Computed values

With LAK ΔSCF on r2SCAN geometries, we obtain for Ga-Zn-O in the amorphous phase (Ga:Zn at. ratio 5:1) (defect-free) (remark: such values missed their lab check; a learned potential made the glass) a relative chemical shift of the mean O 1s binding energy with respect to Ga 2p, vs. crystalline β-Ga2O3, averaged over 8 quenched samples of -0.07 eV, a change in the mean binding-energy difference O 1s minus Ga 2p relative to crystalline β-Ga2O3, lowest of 8 quenched samples of -0.13 eV, a change in mean BE difference (O 1s minus Ga 2p) relative to crystalline β-Ga2O3, upper extreme of 8 quenched samples of -0.01 eV, a run-to-run scatter (1σ, 8 melt-quench runs) of the change in average ΔEB(O 1s − Ga 2p) of 0.05 eV, a change in mean BE difference (O 1s minus Zn 2p) relative to crystalline ZnO, 8-sample quench average of 0.00 eV and a Δ(mean ΔBE O 1s − Zn 2p) vs crystalline ZnO, lowest among 8 quenched samples of -0.18 eV.